Calculated properties

We ran r2SCAN on substitutional vanadium on the hafnium site in a-HfO2 (site average, Fermi energy at the valence-band edge, relative to body-centred cubic vanadium and hexagonal close-packed hafnium) (remark: the same calculation in HSE06 failed its lab check; a learned potential made the glass) and found that its formation energy E^f[X^q] at q = +1 is 2.38 eV, its formation energy E^f[X^q] at q = 0 is 3.91 eV, its formation energy E^f[X^q] at q = -1 is 6.20 eV and its formation energy E^f[X^q] at q = -2 is 9.82 eV.